First-principles data

Ni-doped m-ZrO2 (P21/c), 9.38 cat% Ni, with 4.69% compensating O vacancies, fully relaxed, single Zr29Ni3O61 SQS | PBEsol (remark: not checked against measurements) | minimum pseudocubic lattice parameter: 5.132 Å | middle pseudocubic lattice parameter: 5.165 Å | long-axis lattice parameter of the pseudocubic cell: 5.295 Å